Simulation summary

Q: What does r²SCAN give for Be3Co4V (space group P4/mmm)?
A: The volume per atom is 9.2 Å³ per atom.